Simulation summary

crystal  symmetry  case  functional  remark  result
B1 calcium sulphide  -  P incorporated on the S sublattice  r2SCAN with HSE06 band edges  -  zero phonon line (electron capture at charge 0) 1.99 eV; relaxation energy (electron capture at charge 0) 0.51 eV; mean phonon energy (electron capture at charge 0) 33 meV; lower bound on the Huang Rhys factor (electron capture at charge 0) 15.7; classical barrier to nonradiative capture (electron capture at charge 0) 1.07 eV; emission peak if radiative (electron capture at charge 0) 1.48 eV
LaLuO3  Pnma  Zr on La's site  r2SCAN with HSE06 band edges  -  zero phonon line (hole capture at charge 0) 4.79 eV; relaxation energy (hole capture at charge 0) 1.15 eV; mean phonon energy (hole capture at charge 0) 55 meV; lower bound on the Huang Rhys factor (hole capture at charge 0) 20.7; classical barrier to nonradiative capture (hole capture at charge 0) 2.88 eV; emission peak if radiative (hole capture at charge 0) 3.64 eV
triclinic Bi4 O11 V2  P-1  Bi interstitial  r2SCAN with HSE06 band edges  further charges may be stable  zero phonon line (hole capture at charge +2) 2.33 eV; relaxation energy (hole capture at charge +2) 0.81 eV; emission peak if radiative (hole capture at charge +2) 1.52 eV; emission width at 300 K (hole capture at charge +2) 0.60 eV
monoclinic zinc tungstate  -  F incorporated on the O sublattice, at (x, y, z) = (0.28, 0.39, 0.06), Wyckoff 4g  r2SCAN with HSE06 band edges  further charges may be stable  zero phonon line (hole capture at charge 0) 3.68 eV; relaxation energy (hole capture at charge 0) 0.81 eV; mean phonon energy (hole capture at charge 0) 78 meV; lower bound on the Huang Rhys factor (hole capture at charge 0) 10.3; classical barrier to nonradiative capture (hole capture at charge 0) 2.54 eV; emission peak if radiative (hole capture at charge 0) 2.87 eV
Li4P2S6  P-3m1  S vacancy, site 6i at 0.44 0.56 0.75  r2SCAN with HSE06 band edges  further charges may be stable  zero phonon line (electron capture at charge +1) 3.11 eV; relaxation energy (electron capture at charge +1) 0.94 eV; mean phonon energy (electron capture at charge +1) 46 meV; lower bound on the Huang Rhys factor (electron capture at charge +1) 20.4; classical barrier to nonradiative capture (electron capture at charge +1) 1.26 eV; emission peak if radiative (electron capture at charge +1) 2.17 eV
hexagonal InGaO3  -  Ga interstitial  r2SCAN with HSE06 band edges  further charges may be stable  zero phonon line (hole capture at charge +1) 2.83 eV; relaxation energy (hole capture at charge +1) 0.58 eV; mean phonon energy (hole capture at charge +1) 57 meV; lower bound on the Huang Rhys factor (hole capture at charge +1) 10.3; classical barrier to nonradiative capture (hole capture at charge +1) 2.16 eV; emission peak if radiative (hole capture at charge +1) 2.24 eV
triclinic Cs3 Li1 O16 Ti7  P1  N incorporated on the O sublattice, 1a site at (0.45, 0.33, 0.58)  r2SCAN with HSE06 band edges  further charges may be stable  zero phonon line (electron capture at charge 0) 2.96 eV; relaxation energy (electron capture at charge 0) 1.22 eV; mean phonon energy (electron capture at charge 0) 64 meV; lower bound on the Huang Rhys factor (electron capture at charge 0) 19.1; classical barrier to nonradiative capture (electron capture at charge 0) 0.62 eV; emission peak if radiative (electron capture at charge 0) 1.74 eV
beta-Ga2O3  C2/m  Si on O's site, site 4i at 0.5 0 0.76  r2SCAN with HSE06 band edges  further charges may be stable  zero phonon line (hole capture at charge +2) 2.53 eV; relaxation energy (hole capture at charge +2) 1.15 eV; mean phonon energy (hole capture at charge +2) 57 meV; lower bound on the Huang Rhys factor (hole capture at charge +2) 20.0; classical barrier to nonradiative capture (hole capture at charge +2) 0.41 eV; emission peak if radiative (hole capture at charge +2) 1.38 eV
rhombohedral Ba3 O6 Pt1 Zn1  R-3c  vacant Ba site  r2SCAN with HSE06 band edges  further charges may be stable  zero phonon line (electron capture at charge -1) 3.44 eV; relaxation energy (electron capture at charge -1) 0.68 eV; mean phonon energy (electron capture at charge -1) 62 meV; lower bound on the Huang Rhys factor (electron capture at charge -1) 10.8; classical barrier to nonradiative capture (electron capture at charge -1) 2.82 eV; emission peak if radiative (electron capture at charge -1) 2.76 eV
Cu2HfSe3  C2/m  Hf on Cu's site, site 4i at 0.04 0 0.16  r2SCAN with HSE06 band edges  further charges may be stable  zero phonon line (hole capture at charge +2) 0.50 eV; relaxation energy (hole capture at charge +2) 0.36 eV; mean phonon energy (hole capture at charge +2) 16 meV; lower bound on the Huang Rhys factor (hole capture at charge +2) 22.0; classical barrier to nonradiative capture (hole capture at charge +2) 0.01 eV
orthorhombic B2 Ca3 N4  Pnnm  Pm incorporated on the Ca sublattice, 2a site at (0, 0, 0)  r2SCAN with HSE06 band edges  further charges may be stable  zero phonon line (hole capture at charge 0) 3.03 eV; relaxation energy (hole capture at charge 0) 0.65 eV; mean phonon energy (hole capture at charge 0) 71 meV; lower bound on the Huang Rhys factor (hole capture at charge 0) 9.2; classical barrier to nonradiative capture (hole capture at charge 0) 2.17 eV; emission peak if radiative (hole capture at charge 0) 2.38 eV
monoclinic barium magnesium disilicate  -  K incorporated on the Ba sublattice  r2SCAN with HSE06 band edges  further charges may be stable  zero phonon line (electron capture at charge 0) 4.76 eV; relaxation energy (electron capture at charge 0) 1.29 eV; mean phonon energy (electron capture at charge 0) 73 meV; lower bound on the Huang Rhys factor (electron capture at charge 0) 17.8; classical barrier to nonradiative capture (electron capture at charge 0) 2.33 eV; emission peak if radiative (electron capture at charge 0) 3.47 eV